{"formula": "coesite (silica)", "case": "O vacancy (VO), 8f site at (0.23, 0.35, 0.67)", "xc": "DD-RSH-CAM", "remark": "further charges may be stable", "charge-state transition level (2+/0) referenced to the VBM [eV]": 5.40, "charge-state transition level (2+/0) under the CBM [eV]": 5.11}
{"formula": "xenotime yttrium phosphate", "sg": "I41/amd", "case": "C dopant on an O site (CO)", "xc": "DD-RSH-CAM", "remark": "further charges may be stable", "charge-state transition level (4+/2+) referenced to the VBM [eV]": 2.90, "charge-state transition level (4+/2+) under the CBM [eV]": 7.14, "charge-state transition level (2+/0) referenced to the VBM [eV]": 3.49, "charge-state transition level (2+/0) under the CBM [eV]": 6.55, "charge-state transition level (0/-) referenced to the VBM [eV]": 5.71, "charge-state transition level (0/-) under the CBM [eV]": 4.33}
{"formula": "alpha-dibismuth trimolybdenum dodecaoxide", "case": "Pb dopant on a Bi site (PbBi), on the 4e position, fractional coordinates 0.09, 0.13, 0.42", "xc": "r2SCAN with HSE06 band edges", "remark": "further charges may be stable", "charge-state transition level (+/-) referenced to the VBM [eV]": 0.93, "charge-state transition level (+/-) under the CBM [eV]": 2.75}
{"formula": "monoclinic gallium oxide", "case": "Ir dopant on a Ga site (IrGa), Wyckoff position 4i (0.34, 0, 0.19)", "observed": "Ga2O3 (C2/m): defect level below the conduction band = 2.25 eV (single crystal, for Ir, deep donor, Ir3+/Ir4+, Ga(II) site, optical threshold, photoinduced IR absorption)", "xc": "HSE06", "charge-state transition level (2+/+) referenced to the VBM [eV]": 0.92, "charge-state transition level (2+/+) under the CBM [eV]": 3.29, "charge-state transition level (+/0) referenced to the VBM [eV]": 2.22, "charge-state transition level (+/0) under the CBM [eV]": 1.99}
{"formula": "theta-alumina", "case": "Ti dopant on an Al site (TiAl), Wyckoff position 4i (0.34, 0, 0.18)", "xc": "HSE06", "charge-state transition level (+/0) referenced to the VBM [eV]": 3.26, "charge-state transition level (+/0) under the CBM [eV]": 3.32, "charge-state transition level (0/-) referenced to the VBM [eV]": 5.78, "charge-state transition level (0/-) under the CBM [eV]": 0.80}
{"formula": "Mg1 Se3 Zn2", "sg": "Cc", "case": "Fe dopant on a Mg site (FeMg)", "xc": "r2SCAN with HSE06 band edges", "charge-state transition level (+/0) referenced to the VBM [eV]": 0.95, "charge-state transition level (+/0) under the CBM [eV]": 1.83, "charge-state transition level (0/-) referenced to the VBM [eV]": 2.67, "charge-state transition level (0/-) under the CBM [eV]": 0.11}
{"formula": "Mg2B2O5", "sg": "P-1", "case": "Mg vacancy, site 2i at 0.27 0.63 0.9", "xc": "r2SCAN with HSE06 band edges", "remark": "further charges may be stable", "charge-state transition level (-/2-) referenced to the VBM [eV]": 2.65, "charge-state transition level (-/2-) under the CBM [eV]": 4.52}
{"formula": "B1 La3 N2 O3", "sg": "Pnma", "case": "N on the B site (NB)", "xc": "HSE06", "remark": "further charges may be stable", "charge-state transition level (2+/0) referenced to the VBM [eV]": 1.18, "charge-state transition level (2+/0) under the CBM [eV]": 0.97}
{"formula": "Cl2 Hg3 Se2", "sg": "I213", "case": "Cl interstitial (Cl_i)", "xc": "DD-RSH-CAM", "charge-state transition level (+/-) referenced to the VBM [eV]": 2.66, "charge-state transition level (+/-) under the CBM [eV]": 0.88}
{"formula": "rutile SnO2", "sg": "P42/mnm", "case": "Zn on Sn's site", "xc": "HSE06", "charge-state transition level (-/2-) referenced to the VBM [eV]": 1.12, "charge-state transition level (-/2-) under the CBM [eV]": 1.72}
{"formula": "Ba3 O6 Pt1 Zn1", "sg": "R-3c", "case": "Zn on the Ba site (ZnBa)", "xc": "r2SCAN with HSE06 band edges", "remark": "further charges may be stable", "charge-state transition level (+/0) referenced to the VBM [eV]": 0.53, "charge-state transition level (+/0) under the CBM [eV]": 3.78}
{"formula": "Cd2 S3 Zn1", "sg": "Imm2", "case": "F dopant on a S site (FS), Wyckoff site 2b, x = 0, y = 0.5, z = 0.72", "xc": "HSE06", "charge-state transition level (+/0) referenced to the VBM [eV]": 2.34, "charge-state transition level (+/0) under the CBM [eV]": 0.03}